Calculated properties

According to HSE06 ΔSCF on r2SCAN+rVV10 geometries, a surface F atom (bonded to Hf, and to In of the adsorbate; 0.1 Å above the adsorbate-free surface's top heavy atom) beside intact adsorbed InMe3 on fluorinated monoclinic HfO₂(1̄11) with a surface F density of 18.3 × 10¹⁴ cm⁻² (surface coverage 0.76 nm⁻²) (remark: its lab check passed, but had no case like this; the surface is metastable, as it has a lower form; partly dissociated, with a bond stretched by over 18%; at best metastable, as a reacted form is lower; a bond of the surface opens) has a core-level F 1s binding energy (from the vacuum level of the adsorbate-free surface, calibrated to one measured line) of 692.10 eV.

According to PBEsol ΔSCF on r2SCAN+rVV10 geometries, an F atom (bonded to Zn of the surface; accepting an H bond from O) of reacted NF3 (split into NO (with O from the slab, on O) and 3 × F (on Zn)) on hydroxylated (0001) surface of wurtzite ZnO with 5.6 bridging OH groups per nm² (surface coverage 0.92 nm⁻²) (remark: its lab check passed, but had no case like this; the slab has an unscreened polarization field; the slab's own field lowers the top's lines by roughly 0.2 eV against the substrate's; other products may be lower) has a core-level F 1s binding energy (from the vacuum level of the adsorbate-free surface, calibrated to one measured line) of 686.98 eV.

According to PBEsol ΔSCF on r2SCAN+rVV10 geometries, an F atom (bonded to As of the surface) of reacted ClF3 (split into Cl (on As), F (on As) and 2 × F (on Ga)) on clean GaAs(110) (surface coverage 0.74 nm⁻²) (remark: its lab check passed, but had no case like this; other products may be lower) has a core-level F 1s binding energy (from the vacuum level of the adsorbate-free surface, calibrated to one measured line) of 689.22 eV.

At the r2SCAN ΔSCF on r2SCAN+rVV10 geometries level, an F atom (bonded to Al of the surface) of the adsorbed product of the step WF6 → WF5* + F* on bare Al(111) (coverage 0.91 per nm²) (remark: its lab check passed, but had no case like this; the product may have lower forms) shows a core-level F 1s binding energy (from the Fermi level, calibrated to one measured line) of 683.65 eV.

At the PBEsol ΔSCF on r2SCAN+rVV10 geometries level, an F atom (bonded to C, and to Ru of the surface) of intact adsorbed CF2 on O(2×2)/Ru(0001) surface with hcp-site O at 1/4 ML coverage (surface coverage 0.99 nm⁻²) (remark: its lab check passed, but had no case like this; at best metastable, as a reacted form is lower) shows a core-level F 1s binding energy (from the Fermi level, calibrated to one measured line) of 685.46 eV.

At the r2SCAN ΔSCF on r2SCAN+rVV10 geometries level, a surface F atom (bonded to Si, and to Zr of the adsorbate; 0.1 Å above the adsorbate-free surface's top heavy atom) beside intact adsorbed Zr(NMe2)4 on Si(100)-(2×1), with one F on each dimer atom (coverage 0.85 per nm²) (remark: its lab check passed, but had no case like this; at best metastable, as a reacted form is lower) shows a core-level F 1s binding energy (from the vacuum level of the adsorbate-free surface, calibrated to one measured line) of 690.57 eV.

At the r2SCAN ΔSCF on r2SCAN+rVV10 geometries level, a surface F atom (bonded to Si, and to Al of the adsorbate; level with the adsorbate-free surface's top heavy atom) beside intact adsorbed AlMe2(OiPr) on (0001)-oriented β-Si₃N₄ with 6.0 F per nm² and 6.0 NH per nm² (surface coverage 0.67 nm⁻²) (remark: its lab check passed, but had no case like this; at best metastable, as a reacted form is lower) shows a core-level F 1s binding energy (from the vacuum level of the adsorbate-free surface, calibrated to one measured line) of 692.89 eV.

According to r2SCAN ΔSCF on r2SCAN+rVV10 geometries, a surface F atom (bonded to Al, and to Hf of the adsorbate; 0.1 Å below the adsorbate-free surface's top heavy atom; F-Al 1.73 Å, F-adsorbate Hf 2.19 Å) beside reacted HfCl4 (split into Cl3Hf (on F) and Cl (on Al)) on fluorinated α-Al2O3(1-102), with 8.2 terminal F and 8.2 bridging F per nm² (coverage 0.82 per nm²) (remark: its lab check passed, but had no case like this; the surface is metastable, as it has a lower form; other products may be lower) has a core-level F 1s binding energy (from the vacuum level of the adsorbate-free surface, calibrated to one measured line) of 695.30 eV.